First-principles data

When MoSi2-type Au2Al (+1% equibiaxial strain in (001)) is calculated with PBEsol+SOC (remark: without LO-TO splitting), the maximum zone-center phonon frequency (no LO-TO splitting) is 196 1/cm.

We ran EAM (force field) on Ta4AlW5 (space group P4/mmm) (+0.5% equibiaxial strain in (001)) (remark: without LO-TO splitting) and found that its maximum zone-center phonon frequency (no LO-TO splitting) is 264 1/cm.